Computed values

1. (110)-oriented orthorhombic MgZn3O4 surface (Cmcm), 11.0 Å film: PBEsol specific surface energy 0.83 J/m²
2. tetragonal ScCuGa2 (P4/mmm), Lu_Sc defect, 1 in 8: r²SCAN substitution energy E_sub 0.26 eV